First-principles data

Task: estimate the HSE06 on r²SCAN geometries result for an O atom (bonded to 4 Ga; to 3 Ga without the defect; 3.77 Å from the defect) at an O vacancy holding one H (charge -1; as H on metal; the missing O was bonded to 3 Ga; nearest metals Ga at 1.7 Å, Ga at 1.9 Å, Ga at 2.2 Å, Ga at 2.7 Å and Ga at 3.2 Å) in Ga2O3 (amorphous) (remark: such values missed their lab check; a learned potential made the glass; metals trap two of the electrons, and in HSE06 such forms are almost never as stable as charge +1).
Answer: C_Q(¹⁷O) -3.37 MHz

Task: estimate the DFT (r2SCAN) result for an O atom (bonded to 2 In and 1 Ga; 3.63 Å from the defect) at interstitial H (charge -1; as a hydroxyl; nearest metals In at 2.4 Å, In at 2.5 Å, In at 2.8 Å, In at 2.9 Å and In at 2.9 Å) in a-InGaZnO (In:Ga:Zn = 4:1:1) (remark: such values missed their lab check; a learned potential made the glass; it may ionize in a larger cell; metals trap two of the electrons, and in HSE06 such forms are almost never as stable as charge +1; includes a lasting rearrangement of the glass).
Answer: C_Q(¹⁷O) 4.07 MHz and electric-field-gradient (EFG) asymmetry η 0.38

Q: What does LAK on r²SCAN geometries give for an O atom (bonded to 3 In; to 4 In without the defect; 3.81 Å from the defect) at an O vacancy (charge 0; the missing O was bonded to 4 In; nearest metals In at 1.6 Å, In at 1.8 Å, In at 2.2 Å, In at 2.5 Å and In at 3.6 Å) in In2O3 (amorphous) (remark: such values missed their lab check; a learned potential made the glass)?
A: The C_Q(¹⁷O) is 3.94 MHz.

Task: estimate the HSE06 on r²SCAN geometries result for an O atom (bonded to 2 In and 1 Zn; 3.84 Å from the defect) at interstitial H (charge -1; as a hydroxyl; nearest metals Zn at 2.4 Å, Zn at 2.5 Å, In at 2.8 Å, In at 2.9 Å and In at 2.9 Å) in a-InGaZnO (In:Ga:Zn = 2:2:1) (remark: such values missed their lab check; a learned potential made the glass; metals trap two of the electrons, and in HSE06 such forms are almost never as stable as charge +1; includes a lasting rearrangement of the glass).
Answer: C_Q(¹⁷O) -3.93 MHz

Task: estimate the DFT (r2SCAN) result for an O atom (bonded to 1 In and 2 Ga at 1.81 to 2.21 Å) in amorphous In-Ga oxide (In:Ga = 1:2) (defect-free, quenched sample 2) (remark: such values missed their lab check; a learned potential made the glass; the sign means little, as η is near 1).
Answer: C_Q(¹⁷O) -4.64 MHz and electric-field-gradient (EFG) asymmetry η 0.91

Q: What does LAK on r²SCAN geometries give for an O atom (bonded to 1 In and 3 Zn; 3.20 Å from the defect) at an O vacancy holding one H (charge -1; as H on metal; the missing O was bonded to 1 Ga and 3 Zn; nearest metals Ga at 1.6 Å, Zn at 1.6 Å, Ga at 2.0 Å, Ga at 3.2 Å and Ga at 3.3 Å) in a-InGaZnO (In:Ga:Zn = 1:3:2) (remark: such values missed their lab check; a learned potential made the glass; it may ionize in a larger cell; metals trap two of the electrons, and in HSE06 such forms are almost never as stable as charge +1)?
A: The C_Q(¹⁷O) is -1.67 MHz.

Task: estimate the LAK on r²SCAN geometries result for an O atom (bonded to 1 In, 1 Ga and 1 Zn; 3.69 Å from the defect) at an O vacancy (charge 0; the missing O was bonded to 1 In and 2 Ga; nearest metals Ga at 1.9 Å, In at 2.2 Å, Ga at 3.0 Å, In at 3.0 Å and Zn at 3.5 Å) in InGaZnO4 (amorphous) (remark: such values missed their lab check; a learned potential made the glass; includes a lasting rearrangement of the glass).
Answer: C_Q(¹⁷O) 3.79 MHz

Task: estimate the DFT (r2SCAN) result for an O atom (bonded to 4 Zn; 3.39 Å from the defect) at interstitial H (charge +1; as a hydroxyl; nearest metals Zn at 2.4 Å, Zn at 2.6 Å, Zn at 2.6 Å, Zn at 2.6 Å and Zn at 2.7 Å) in amorphous GaZnO_x (Ga/Zn = 1/5) (remark: such values missed their lab check; a learned potential made the glass).
Answer: C_Q(¹⁷O) 3.78 MHz and electric-field-gradient (EFG) asymmetry η 0.38

Q: What does DFT (r2SCAN) give for an O atom (bonded to 4 In; 3.37 Å from the defect) at interstitial H (charge -1; as H on metal; nearest metals Zn at 1.6 Å, In at 1.9 Å, Zn at 2.4 Å, Zn at 2.7 Å and In at 2.8 Å) in amorphous In-Zn oxide (In:Zn = 1:1) (remark: such values missed their lab check; a learned potential made the glass; usually not the lowest form at this charge)?
A: The C_Q(¹⁷O) is 2.95 MHz and the electric-field-gradient (EFG) asymmetry η is 0.01.

Q: What does DFT (r2SCAN) give for an O atom (bonded to 2 In and 1 Ga; 3.90 Å from the defect) at interstitial H (charge -1; as a hydroxyl; nearest metals Ga at 2.4 Å, In at 2.7 Å, In at 2.7 Å, In at 2.8 Å and In at 2.8 Å) in a-InGaZnO (In:Ga:Zn = 2:1:1) (remark: such values missed their lab check; a learned potential made the glass; metals trap two of the electrons, and in HSE06 such forms are almost never as stable as charge +1)?
A: The C_Q(¹⁷O) is 4.41 MHz and the electric-field-gradient (EFG) asymmetry η is 0.67.

Task: estimate the LAK on r²SCAN geometries result for an O atom (bonded to 1 Ga and 2 Zn; to 1 In, 1 Ga and 1 Zn without the defect; 3.96 Å from the defect) at an O vacancy (charge +2; the missing O was bonded to 1 In, 1 Ga and 2 Zn; nearest metals Ga at 1.9 Å, In at 2.4 Å, Zn at 2.4 Å, Zn at 2.9 Å and Zn at 3.0 Å) in a-InGaZnO (In:Ga:Zn = 3:1:2) (remark: such values missed their lab check; a learned potential made the glass; includes a lasting rearrangement of the glass).
Answer: C_Q(¹⁷O) 3.27 MHz

Task: estimate the DFT (r2SCAN) result for an O atom (bonded to 1 In and 2 Ga; 3.56 Å from the defect) at interstitial H (charge -1; as a hydroxyl; nearest metals Ga at 2.5 Å, Ga at 2.7 Å, In at 2.8 Å, In at 3.0 Å and Ga at 3.2 Å) in a-InGaZnO (In:Ga:Zn = 2:3:1) (remark: such values missed their lab check; a learned potential made the glass; it may ionize in a larger cell; metals trap two of the electrons, and in HSE06 such forms are almost never as stable as charge +1).
Answer: C_Q(¹⁷O) 5.22 MHz and electric-field-gradient (EFG) asymmetry η 0.40

Q: What does DFT (r2SCAN) give for an O atom (bonded to 1 In and 2 Ga at 1.86 to 2.13 Å) in amorphous InGaO_x (In/Ga = 1/1) (pristine, quenched model 1) (remark: such values missed their lab check; a learned potential made the glass)?
A: The C_Q(¹⁷O) is 4.72 MHz and the electric-field-gradient (EFG) asymmetry η is 0.69.

Task: estimate the HSE06 on r²SCAN geometries result for an O atom (bonded to 3 In; 2.82 Å from the defect) at an O vacancy (charge +2; the missing O was bonded to 3 In; nearest metals In at 2.0 Å, In at 2.3 Å, In at 2.7 Å, In at 3.2 Å and In at 3.3 Å) in amorphous InZnO_x (In/Zn = 5/1) (remark: such values missed their lab check; a learned potential made the glass; the sign means little, as η is near 1).
Answer: C_Q(¹⁷O) 2.87 MHz

Q: What does DFT (r2SCAN) give for an O atom (bonded to 4 In; 3.05 Å from the defect) at interstitial H (charge -1; as a hydroxyl; nearest metals In at 2.6 Å, In at 2.8 Å, In at 2.8 Å, In at 2.9 Å and Ga at 3.0 Å) in amorphous InGaO_x (In/Ga = 3/1) (remark: such values missed their lab check; a learned potential made the glass; the structure isn't a minimum in HSE06; it may ionize in a larger cell; metals trap two of the electrons, and in HSE06 such forms are almost never as stable as charge +1; includes a lasting rearrangement of the glass)?
A: The C_Q(¹⁷O) is 3.05 MHz and the electric-field-gradient (EFG) asymmetry η is 0.77.

Task: estimate the HSE06 on r²SCAN geometries result for an O atom (bonded to 4 In; 3.59 Å from the defect) at an O vacancy (charge +2; the missing O was bonded to 3 In; nearest metals In at 2.6 Å, In at 2.6 Å, In at 2.7 Å, In at 3.1 Å and In at 3.5 Å) in a-InGaZnO (In:Ga:Zn = 3:1:1) (remark: such values missed their lab check; a learned potential made the glass).
Answer: C_Q(¹⁷O) -2.44 MHz

Q: What does LAK on r²SCAN geometries give for an O atom (bonded to 1 Ga and 2 Zn; 2.97 Å from the defect) (the higher in coupling of 2 such) at an O vacancy holding one H (charge +1; as H on metal; the missing O was bonded to 2 Ga and 2 Zn; nearest metals Zn at 1.8 Å, Zn at 2.0 Å, Ga at 2.5 Å, Zn at 3.0 Å and Ga at 3.0 Å) in amorphous Ga-Zn oxide (Ga:Zn = 1:1) (remark: such values missed their lab check; a learned potential made the glass)?
A: The C_Q(¹⁷O) is 5.21 MHz.

Task: estimate the DFT (r2SCAN) result for an O atom (bonded to 2 In and 2 Ga; 3.93 Å from the defect) at an O vacancy (charge 0; the missing O was bonded to 1 In, 2 Ga and 1 Zn; nearest metals Ga at 1.6 Å, In at 1.7 Å, Ga at 2.5 Å, Zn at 2.6 Å and In at 3.8 Å) in a-InGaZnO (In:Ga:Zn = 1:2:1) (remark: such values missed their lab check; a learned potential made the glass; the sign means little, as η is near 1).
Answer: C_Q(¹⁷O) 2.30 MHz and electric-field-gradient (EFG) asymmetry η 0.93

Q: What does LAK on r²SCAN geometries give for an O atom (bonded to 1 Ga and 2 Zn; 3.36 Å from the defect) at interstitial H (charge -1; as a hydroxyl; nearest metals Zn at 2.6 Å, Zn at 2.6 Å, Zn at 2.6 Å, Zn at 2.7 Å and Zn at 2.7 Å) in amorphous GaZnO_x (Ga/Zn = 2/1) (remark: such values missed their lab check; a learned potential made the glass; metals trap two of the electrons, and in HSE06 such forms are almost never as stable as charge +1; includes a lasting rearrangement of the glass)?
A: The C_Q(¹⁷O) is 4.50 MHz.

Q: What does DFT (r2SCAN) give for an O atom (bonded to 1 In, 1 Ga and 1 Zn; 2.30 Å from the defect) at interstitial H (charge +1; as a hydroxyl; nearest metals Zn at 2.5 Å, In at 2.6 Å, Ga at 2.6 Å, In at 3.3 Å and Ga at 3.4 Å) in amorphous In-Ga-Zn oxide (In:Ga:Zn = 4:2:3) (remark: such values missed their lab check; a learned potential made the glass; includes a lasting rearrangement of the glass)?
A: The C_Q(¹⁷O) is 4.01 MHz and the electric-field-gradient (EFG) asymmetry η is 0.73.

Q: What does LAK on r²SCAN geometries give for an O atom (bonded to 4 In at 2.16 to 2.27 Å) in a-InGaZnO (In:Ga:Zn = 10:1:1) (pristine, quenched model 3) (remark: such values missed their lab check; a learned potential made the glass)?
A: The C_Q(¹⁷O) is -2.05 MHz.

Task: estimate the DFT (r2SCAN) result for an O atom (bonded to 2 In and 1 Ga; 3.31 Å from the defect) at interstitial H (charge -1; as a hydroxyl; nearest metals Ga at 2.4 Å, In at 2.4 Å, Ga at 2.4 Å, In at 2.7 Å and Ga at 2.7 Å) in amorphous InGaO_x (In/Ga = 2/1) (remark: such values missed their lab check; a learned potential made the glass; the structure isn't a minimum in HSE06; metals trap two of the electrons, and in HSE06 such forms are almost never as stable as charge +1).
Answer: C_Q(¹⁷O) 3.43 MHz and electric-field-gradient (EFG) asymmetry η 0.36

Q: What does DFT (r2SCAN) give for an O atom (bonded to 2 Ga and 1 Zn; 2.75 Å from the defect) at an O vacancy (charge +2; the missing O was bonded to 1 In, 1 Ga and 1 Zn; nearest metals In at 2.3 Å, Zn at 2.5 Å, Ga at 2.7 Å, In at 3.4 Å and In at 3.5 Å) in amorphous In-Ga-Zn oxide (In:Ga:Zn = 1:1:4) (remark: such values missed their lab check; a learned potential made the glass)?
A: The C_Q(¹⁷O) is -4.49 MHz and the electric-field-gradient (EFG) asymmetry η is 0.14.

Task: estimate the LAK on r²SCAN geometries result for an O atom (bonded to 1 In and 3 Zn at 1.91 to 2.09 Å) in amorphous In-Zn oxide (In:Zn = 1:2) (defect-free, quenched sample 1) (remark: such values missed their lab check; a learned potential made the glass).
Answer: C_Q(¹⁷O) 1.84 MHz

Task: estimate the HSE06 on r²SCAN geometries result for an O atom (bonded to 1 Ga and 3 Zn; 3.63 Å from the defect) at an O vacancy holding one H (charge -1; as H on metal; the missing O was bonded to 4 Zn; nearest metals Zn at 1.6 Å, Zn at 1.8 Å, Zn at 1.9 Å, Zn at 2.1 Å and Zn at 2.9 Å) in amorphous Ga-Zn oxide (Ga:Zn = 1:2) (remark: such values missed their lab check; a learned potential made the glass; it may ionize in a larger cell; metals trap two of the electrons, and in HSE06 such forms are almost never as stable as charge +1).
Answer: C_Q(¹⁷O) 1.93 MHz

Q: What does DFT (r2SCAN) give for an O atom (bonded to 1 In and 3 Zn at 1.95 to 2.22 Å) in a-InGaZnO (In:Ga:Zn = 2:1:2) (pristine, quenched model 3) (remark: such values missed their lab check; a learned potential made the glass)?
A: The C_Q(¹⁷O) is -3.59 MHz and the electric-field-gradient (EFG) asymmetry η is 0.62.

Task: estimate the r²SCAN with semicore states result for an O atom (bonded to 2 In and 2 Ga at 1.95 to 2.29 Å) in a-InGaZnO (In:Ga:Zn = 1:4:1) (pristine, quenched model 2) (remark: such values missed their lab check; a learned potential made the glass).
Answer: C_Q(¹⁷O) -2.53 MHz

Task: estimate the LAK on r²SCAN geometries result for an O atom (bonded to 2 In and 1 Ga; to 2 In, 1 Ga and 1 Zn without the defect; 2.68 Å from the defect) at an O vacancy (charge +2; the missing O was bonded to 2 In and 1 Zn; nearest metals In at 2.3 Å, In at 2.6 Å, Zn at 2.8 Å, Ga at 2.9 Å and Ga at 3.4 Å) in a-InGaZnO (In:Ga:Zn = 3:2:1) (remark: such values missed their lab check; a learned potential made the glass; the sign means little, as η is near 1).
Answer: C_Q(¹⁷O) -3.71 MHz

Q: What does HSE06 on r²SCAN geometries give for an O atom (bonded to 2 In and 2 Zn; 3.70 Å from the defect) at interstitial H (charge +1; as a hydroxyl; nearest metals Zn at 2.3 Å, Zn at 2.3 Å, Zn at 2.7 Å, Zn at 2.7 Å and Ga at 2.8 Å) in a-InGaZnO (In:Ga:Zn = 2:1:3) (remark: such values missed their lab check; a learned potential made the glass)?
A: The C_Q(¹⁷O) is 1.91 MHz.

Task: estimate the DFT (r2SCAN) result for an O atom (bonded to 1 In, 1 Ga and 1 Zn; 2.43 Å from the defect) at interstitial H (charge -1; as H on metal; nearest metals Zn at 1.6 Å, Zn at 1.7 Å, Ga at 2.3 Å, Zn at 2.9 Å and Zn at 3.0 Å) in amorphous In-Ga-Zn oxide (In:Ga:Zn = 1:3:6) (remark: such values missed their lab check; a learned potential made the glass; usually not the lowest form at this charge).
Answer: C_Q(¹⁷O) 5.50 MHz and electric-field-gradient (EFG) asymmetry η 0.25